{"formula": "V_O–2H complex near the o-Hf₀.₅Zr₀.₅O₂(100)/a-Al₂O₃ interface", "case": "0.7 Å into the amorphous Al2O3 from interface 1", "xc": "HSE06 hybrid DFT", "remark": "one site in one model; this method missed its lab check", "A_iso(91Zr) of the atom with the highest spin population, q = +1 [MHz]": 59.0}